DFT results

| Compound | Case | Method | Remark | Result |
|---|---|---|---|---|
| unsupported 2-cation-layer HfO2 (001) slab cleaved from the monoclinic P21/c phase | 2 O removed per 26 Å² of each surface, with 2 F added in place of each | r2SCAN+rVV10 | not checked against measurements | cation interlayer distance d_1,2, counted from the surface and averaged over the two sides of the slab 2.637 Å |
| unsupported 5-cation-layer Hf0.5Zr0.5O2 (111) slab cleaved from the monoclinic P21/c phase | alternating Hf/Zr layers, coverage of 3 HCl per 49 Å² surface cell on each side | r2SCAN+rVV10 | not checked against measurements; sensitive to the arrangement of H | separation of cation layers 1 and 2 (layer 1 at the face with the higher vacuum level) 2.839 Å; separation of cation layers 2 and 3 (layer 1 at the face with the higher vacuum level) 2.833 Å; separation of cation layers 3 and 4 (layer 1 at the face with the higher vacuum level) 2.821 Å; separation of cation layers 4 and 5 (layer 1 at the face with the higher vacuum level) 2.823 Å |
| unsupported 4-cation-layer ZrO2 (100) slab cleaved from the monoclinic P21/c phase | uncovered surfaces | r2SCAN+rVV10 | not checked against measurements | cation interlayer distance d_1,2, counted from the surface and averaged over the two sides of the slab 2.210 Å; cation interlayer distance d_2,3, counted from the surface and averaged over the two sides of the slab 2.814 Å |